Computed values

Crystal	Symmetry	System	Functional	Remark	Result	expt.
Ti3N2	R-3c	-	r²SCAN	-	length of lattice vector a 5.180 Å; cell parameter along the c axis 14.44 Å	-
AlNi2As	Pmn21	-	PBE	-	length of lattice vector a 3.537 Å; b-axis length 5.360 Å; cell parameter along the c axis 5.719 Å; crystal density 6.719 g cm⁻³; average nearest-neighbour interatomic distance 2.368 Å; shortest interatomic distance 2.344 Å	-
In4CdMgS8	F-43m	Zn atom occupying an In lattice site, 12.5% Zn substitution	LDA	doubtful: the moment doesn't fit the electron count, so bands are partly filled on this k-mesh	theoretical largest gap near EF 1.176 eV; theoretical ε(lowest unoccupied) − ε(highest occupied) 0.000 eV	-
NaSn5	P-421m	Al substituting for Sn (9-fold site), 1 in 20	PBEsol	doubtful	energy of substitution 0.55 eV	-
VHfS4	C2/m	two-dimensional crystal, N = 2 layers	r²SCAN	-	DOS near EF (about ±0.2 eV) 0.293 states/eV per atom; DOS spin polarization near EF 93.32 %; max. atomic spin moment ms 1.115 μB	-
α-tin	-	neutral single vacancy, 32-atom cell, chemical potentials of the pure elements	GFN1-xTB (tight binding)	-	ΔEf 1.36 eV	Sn (I41/amd): vacancy formation energy = 0.5 eV (positron annihilation)
HgCd4SSe4(11-20) surface	R3m	t_film = 6.4 Å	PBEsol	-	theoretical band-gap energy 1.30 eV	-
Al3GaO6(11-20) surface	R-3	t_film = 9.7 Å	PBE+D3(BJ)	doubtful: it includes the strain energy of another functional's geometry	surface energy per unit area 2.10 J/m2	-
TaNbAsP	Imm2	(010) surface, 8.5 Å film	PW91	-	DOS near EF (about ±0.2 eV) 0.735 states/eV per atom	-
Li5NaS6	Amm2	-	HSE06	-	theoretical band-gap energy 1.10 eV	-
germanium(1 0 0) surface	I4/mmm	hydrogen-terminated film, 10.3 Å thick	AM05	-	CBM depth below vacuum 3.42 eV	-
Al2CuS4	-	Sn atom occupying an Al lattice site (4-fold site) in a sheet, 1-in-8 replacement	AM05	doubtful	work function φ 6.59 eV	-
AlInAsSb(11-20) surface	R3m	t_film = 7.8 Å	PBEsol	-	DOS near EF (about ±0.2 eV) 0.266 states/eV per atom	-
Ga2In3AlN6	P1	-	GFN1-xTB (tight binding)	-	volume per atom 14.8 A^3/atom	-
MoWN2(11-20) surface	P3m1	t_film = 5.8 Å	PBEsol	-	CBM depth below vacuum 4.15 eV	-
NiCo2Fe	P4/mmm	-	MEAM (force field)	without LO-TO splitting	highest phonon wavenumber at q = 0 (without LO–TO splitting) 413 cm^-1	-
NiMnTe2	P-3m1	-	PBE	-	volume per atom 20.4 A^3/atom	-
Sn2CdNi	P-3m1	-	PET-OMat-S (machine-learned potential)	without LO-TO splitting	highest phonon wavenumber at q = 0 (without LO–TO splitting) 182 cm^-1	-
ilmenite-type LiNbO3	R-3	neutral Nb interstitial, 40-atom cell	PBEsol	doubtful: the result may have an error that comes from the set-up or the analysis	largest host-atom relaxation distance 1.969 Å	-
Bi3SbTe6	Pm	-	HSE06@PBE	-	theoretical smallest valence-to-conduction band gap at the same k-point 0.438 eV	-
SnTiS4	I-4	neutral Sn vacancy, 30-atom cell, chemical potentials of the pure elements	LDA	-	ΔEf 2.07 eV	-
AlGaAsSb	P3m1	-	PBE	-	length of lattice vector a 4.220 Å; cell parameter along the c axis 13.88 Å; crystal density 4.552 g cm⁻³; average nearest-neighbour interatomic distance 2.554 Å; shortest interatomic distance 2.495 Å	-
germanium nitride	I-43d	neutral Ge vacancy, supercell size: 28 atoms, chemical potential limit: N-rich	PBEsol	-	ΔEf 7.97 eV	-
NiPdCoFe3(0 1 0) surface	Amm2	t_film = 3.6 Å	r²SCAN	-	DOS near EF (about ±0.2 eV) 0.732 states/eV per atom; DOS spin polarization near EF -59.47 %; max. atomic spin moment ms 3.174 μB	-